{"formula": "O dangling bond (backed by one Si) with added H near the interface of amorphous SiO2 on monolayer MoS2", "case": "2.4 Å from interface 2 on the amorphous SiO2 side", "xc": "r²SCAN+rVV10", "remark": "one site in one model; a lower structure may be missing; the same calculation in HSE06 missed its lab check", "binding energy (positive if bound) relative to a free H atom (charge 0 before and after) [eV]": 5.44, "binding energy (positive if bound) relative to a free H atom (Fermi level at the VBM of monolayer MoS2) [eV]": 5.44, "binding energy (positive if bound) relative to a free H atom (Fermi level at mid-gap of monolayer MoS2) [eV]": 4.81, "binding energy (positive if bound) relative to a free H atom (Fermi level at the CBM of monolayer MoS2) [eV]": 3.94}
{"formula": "B on Si's site with added H near the interface of pseudomorphic Si0.75Ge0.25 on Si(001)", "case": "0.7 Å into the Si0.75Ge0.25 from interface 1", "xc": "HSE06", "remark": "one site in one model; the passivant doesn't stay bonded at the defect; not checked against measurements", "binding energy (positive if bound) relative to a free H atom (charge -1 before and after) [eV]": 0.32}
{"formula": "an N dangling bond (backed by two Si and one Ga) with added H near the interface of Si3N4 on the polar faces of GaN", "case": "1.1 Å into the amorphous Si3N4 from interface 1, the Ga face, (0001), of GaN against Si3N4", "xc": "HISS", "remark": "one site in one model; a lower structure may be missing; not checked against measurements", "binding energy (positive if bound) relative to a free H atom (Fermi level at mid-gap of GaN) [eV]": 4.22, "binding energy (positive if bound) relative to a free H atom (Fermi level at the CBM of GaN) [eV]": 2.19}
{"formula": "Al on Si's site with added H near the interface of nitrided SiO2 on 4H-SiC(11-20)", "case": "4H-SiC side, 2.1 Å from interface no. 1", "xc": "HISS", "remark": "one site in one model; the passivant doesn't stay bonded at the defect; its depth differs with its charge; not checked against measurements", "binding energy (positive if bound) relative to a free H atom (charge -1 before and after) [eV]": -0.35}
{"formula": "oxygen-vacancy–hydrogen complex near the interface of an amorphous HfO2 film on amorphous SiO2", "case": "5.5 Å from interface 1 on the amorphous SiO2 side", "xc": "r2SCAN", "remark": "one site in one model; the passivant doesn't stay bonded at the defect; not checked against measurements", "binding energy (positive if bound) relative to a free H atom (charge +2 before and after) [eV]": 1.07}
{"formula": "O vacancy with added H near the Al2O3/Ge(001) interface", "case": "0.4 Å into amorphous Al2O3 from interface 1, the upper Ge(001) face against Al2O3", "xc": "r2SCAN", "remark": "one site in one model; includes a wider rearrangement of the stack; its rebonding leaves an atom further out short of a bond; not checked against measurements", "binding energy (positive if bound) relative to a free H atom (charge 0 before and after) [eV]": 2.47}
{"formula": "near-interface Si dangling bond (three N neighbours) with an extra H, Si3N4 on polar-face Al0.25Ga0.75N", "case": "interface 2, Al0.25Ga0.75N (000-1) (N face)/amorphous Si3N4, d = 1.0 Å into the Si3N4", "xc": "HISS", "remark": "one site in one model; a lower structure may be missing; a form with H as a separate proton is probably lower; not checked against measurements", "binding energy (positive if bound) relative to a free H atom (charge 0 before and after) [eV]": 4.03, "binding energy (positive if bound) relative to a free H atom (Fermi level at the VBM of Al0.25Ga0.75N) [eV]": 0.45}
{"formula": "oxygen-vacancy–hydrogen complex near the interface of an amorphous HfO2 film on amorphous InGaZnO4", "case": "1.1 Å from interface 1 on the amorphous HfO2 side", "xc": "r2SCAN", "remark": "one site in one model; the defect moves or rebonds away from this site; a lower state of another sort isn't counted; a lower structure may be missing; the passivant doesn't stay bonded at the defect; includes a wider rearrangement of the stack; not checked against measurements", "binding energy (positive if bound) relative to a free H atom (Fermi level at the VBM of amorphous InGaZnO4) [eV]": 4.89, "binding energy (positive if bound) relative to a free H atom (Fermi level at mid-gap of amorphous InGaZnO4) [eV]": 4.14, "binding energy (positive if bound) relative to a free H atom (Fermi level at the CBM of amorphous InGaZnO4) [eV]": 3.38}
{"formula": "N on O's site with added H near the interface of amorphous Al2O3 on amorphous In3GaZn2O8", "case": "0.1 Å into the amorphous In3GaZn2O8 from interface 1", "xc": "HSE06", "remark": "one site in one model; not checked against measurements", "binding energy (positive if bound) relative to a free H atom (charge +1 before and after) [eV]": 3.33, "binding energy (positive if bound) relative to a free H atom (charge 0 before and after) [eV]": 4.49, "binding energy (positive if bound) relative to a free H atom (Fermi level at the CBM of amorphous In3GaZn2O8) [eV]": 3.85}
{"formula": "O vacancy with added H near the HfSiO4/Si(001) interface", "case": "0.4 Å into amorphous HfSiO4 from interface 1, the upper Si(001) face against HfSiO4", "xc": "HSE06", "remark": "one site in one model; not checked against measurements", "binding energy (positive if bound) relative to a free H atom (charge +1 before and after) [eV]": 3.18, "binding energy (positive if bound) relative to a free H atom (Fermi level at the VBM of Si) [eV]": 3.14, "binding energy (positive if bound) relative to a free H atom (Fermi level at mid-gap of Si) [eV]": 2.58, "binding energy (positive if bound) relative to a free H atom (Fermi level at the CBM of Si) [eV]": 2.02}
{"formula": "an O vacancy with added H near the interface of amorphous HfO2 on amorphous Al2O3", "case": "0.9 Å into the amorphous Al2O3 from interface 1", "xc": "HSE06", "remark": "one site in one model; not checked against measurements", "binding energy (positive if bound) relative to a free H atom (charge +1 before and after) [eV]": 3.89, "binding energy (positive if bound) relative to a free H atom (charge 0 before and after) [eV]": 2.24}
{"formula": "(V_O + H) near the interface of polar-oriented GaN with overlying SiO2", "case": "interface 1, GaN (0001) (Ga face)/amorphous SiO2, d = 1.2 Å into the SiO2", "xc": "r2SCAN", "remark": "one site in one model; the passivant doesn't stay bonded at the defect; includes a wider rearrangement of the stack; not checked against measurements", "binding energy (positive if bound) relative to a free H atom (Fermi level at the VBM of GaN) [eV]": 3.55}